First-principles data

At the r2SCAN meta-GGA level, AsO₈PSc₂ (No. 38) shows a mean distance from As to its 4 nearest neighbours of 1.691 Å. At the r2SCAN meta-GGA level, AsCu₂In₈Li₂P₃S₈ (No. 6) shows a mean distance from As to its 4 nearest neighbours of 2.586 Å and a mean distance from P to its 4 nearest neighbours of 2.533 Å. At the HSE06 hybrid DFT level, InGaAsP (P1) shows a mean distance from As to its 4 nearest neighbours of 2.549 Å. At the HSE06 hybrid DFT level, AsRuS (No. 4) shows a mean distance from As to its 4 nearest neighbours of 2.408 Å.